{"formula": "C14 TiZn₂", "sg": "P6₃/mmc", "case": "+3% (0001) biaxial strain", "xc": "optB86b-vdW", "remark": "doubtful", "electronic DOS in a window of about ±0.4 eV centered on the Fermi energy [states/eV per atom]": 1.116}
{"formula": "VTi3O8", "sg": "C222", "xc": "LDA", "remark": "doubtful", "electronic DOS in a window of about ±0.4 eV centered on the Fermi energy [states/eV per atom]": 0.300, "spin polarization around the Fermi energy [%]": 75.88}
{"formula": "Au₂CuSn₃", "sg": "C2/m", "xc": "LDA", "electronic DOS in a window of about ±0.4 eV centered on the Fermi energy [states/eV per atom]": 0.387}
{"formula": "W₂MoReS₈", "sg": "P3m1", "case": "+1.6% (11-20) biaxial strain", "xc": "optB88-vdW", "electronic DOS in a window of about ±0.4 eV centered on the Fermi energy [states/eV per atom]": 0.256}
{"formula": "In₅GaSbBi₅", "sg": "Pmm2", "case": "ε_[010] = +2%, uniaxial", "xc": "PBE+D3(BJ)", "electronic DOS in a window of about ±0.4 eV centered on the Fermi energy [states/eV per atom]": 0.379, "energy difference ΔE with respect to the unstrained lattice [meV per atom]": 1.580, "σ_uniaxial (tensile > 0) [GPa]": 0.917}
{"formula": "Hf₂GeSiTe₈", "sg": "Pmmm", "xc": "r²SCAN", "electronic DOS in a window of about ±0.4 eV centered on the Fermi energy [states/eV per atom]": 0.540}
{"formula": "Mg14AgSb", "sg": "P-6m2", "xc": "r2SCAN+rVV10", "electronic DOS in a window of about ±0.4 eV centered on the Fermi energy [states/eV per atom]": 0.347}
{"formula": "NbWMo₂Ge₈", "sg": "Pmmm", "case": "ε_[100] = -1%, uniaxial", "xc": "r²SCAN", "electronic DOS in a window of about ±0.4 eV centered on the Fermi energy [states/eV per atom]": 0.256}
{"formula": "CrS₂", "sg": "Fd-3m", "xc": "PBEsol", "electronic DOS in a window of about ±0.4 eV centered on the Fermi energy [states/eV per atom]": 0.680, "spin polarization around the Fermi energy [%]": 76.91, "largest on-site spin moment [μ_B]": 2.225}
{"formula": "HfW₃O₈", "sg": "Immm", "xc": "r²SCAN", "electronic DOS in a window of about ±0.4 eV centered on the Fermi energy [states/eV per atom]": 0.380}
{"formula": "Ta₃Nb₃V₂N₈", "sg": "P3m1", "case": "[11-20] axis strained by -3%, remaining dimensions unchanged", "xc": "PBEsol", "electronic DOS in a window of about ±0.4 eV centered on the Fermi energy [states/eV per atom]": 0.121, "energy difference ΔE with respect to the unstrained lattice [meV per atom]": 19.55, "σ_uniaxial (tensile > 0) [GPa]": -21.10}
{"formula": "ZrTi₂TaSi₈", "sg": "Pmm2", "xc": "rSCAN", "electronic DOS in a window of about ±0.4 eV centered on the Fermi energy [states/eV per atom]": 0.336}
{"formula": "Cu₂SnO₄", "sg": "Fd-3m", "xc": "PBEsol", "electronic DOS in a window of about ±0.4 eV centered on the Fermi energy [states/eV per atom]": 0.580, "spin polarization around the Fermi energy [%]": -70.04, "largest on-site spin moment [μ_B]": 0.623}
{"formula": "PdPt2Ni9", "sg": "P4/mmm", "xc": "LDA", "electronic DOS in a window of about ±0.4 eV centered on the Fermi energy [states/eV per atom]": 1.559, "spin polarization around the Fermi energy [%]": -58.60, "largest on-site spin moment [μ_B]": 0.765}
{"formula": "Pd₂Ge", "sg": "Pnma", "xc": "PBEsol", "electronic DOS in a window of about ±0.4 eV centered on the Fermi energy [states/eV per atom]": 0.229}
{"formula": "IrNi₂Cu", "sg": "I4/mmm", "xc": "PBE", "electronic DOS in a window of about ±0.4 eV centered on the Fermi energy [states/eV per atom]": 1.335, "spin polarization around the Fermi energy [%]": -9.21, "largest on-site spin moment [μ_B]": 0.436, "energy relative to the Pmmm ordering [meV per atom]": -6.631}